formula  case  theory  remark  result
substitutional C on one Si site 5.1 Å below the Si-terminated PtSi(011) surface  axes b < a < c, C relaxes off the site  rev-vdW-DF2  this method missed its lab check on pure metals  substitution energy (C taken from gaseous CH4 minus 2 H2, Si returned to solid Si) 4.95 eV
I in place of one Si atom in the top plane of the Si-terminated C49-TiSi2(021) surface  axes a < c < b, I relaxes off the site  RPBE on rescaled rev-vdW-DF2 geometries  the same calculation in rev-vdW-DF2 missed its lab check on pure metals; the real surface would probably be partly covered by its own adatoms  substitution energy (I taken from gaseous HI minus ½ H2, Si returned to solid Si) -1.28 eV; segregation energy (from the like site 5.4 Å deep, negative if this site is favored) -5.26 eV